Simulation summary

At the HSE06 hybrid DFT level, substitutional Ga on the Al site next to the H interstitial in corundum (alumina) (charge 0, spin 1/2, about C3 symmetry, nucleus: Al with 6 O at 1.89 to 1.96 Å and 1 H at 1.96 Å, 1.96 Å from the atom with the most spin) (remark: this charge is never the stable one; the isotropic part lacks core polarization) shows a principal ²⁷Al hyperfine coupling of smallest magnitude of -21.7 MHz, an intermediate-magnitude principal value of the ²⁷Al hyperfine tensor of -27.7 MHz and a largest-magnitude principal value of the ²⁷Al hyperfine tensor of -27.7 MHz.
At the HSE06 hybrid DFT level, substitutional Sc on the Al site next to substitutional Ti on the Al site in wurtzite aluminum nitride (P63mc) (charge 0, spin 1/2, about Cs symmetry, nucleus: Al with 4 N at 1.87 to 1.90 Å, 3.16 Å from the atom with the most spin, mean of 2 alike) (remark: the isotropic part lacks core polarization) shows a principal ²⁷Al hyperfine coupling of smallest magnitude of 12.5 MHz, an intermediate-magnitude principal value of the ²⁷Al hyperfine tensor of 12.9 MHz and a largest-magnitude principal value of the ²⁷Al hyperfine tensor of 16.1 MHz.